Task: estimate the MACE-MPA-0 (machine-learned potential) result for CeNO4 (Cmcm) (-3% uniaxial strain along [100]).
Answer: energy relative to the unstrained cell 2.134 meV/atom and uniaxial stress, positive in tension -1.450 GPa